1. (10$\bar{1}$0)-oriented V$_2$W surface [P$\bar{3}$m1], 14.7 Å thick layer: r²SCAN work function Φ 3.9 eV
2. (11$\bar{2}$0)-oriented Na$_2$TaVSe$_4$ surface [P$\bar{6}$m2], 6.9 Å thick layer: r²SCAN work function Φ 3.7 eV